[rev-vdW-DF2] α-cristobalite SiO2(101) with 4.9 single silanols per nm², band of the O-H stretch of hydrogen-bonded OH bonded to Si (the 2nd highest in wavenumber of 3 such; one mode per cell) at the reacting site after the step O-SiMe3* + Sn(NMe2)4 → O-Sn(NMe2)3* + SiMe3(NMe2) (earlier: SiMe3(NMe2) binds at O-H and loses NMe2 as HNMe2), 1.6 nm² cell (remark: such values missed their lab check in r2SCAN+rVV10; the product may have lower forms): harmonic normal-mode frequency = 3078 1/cm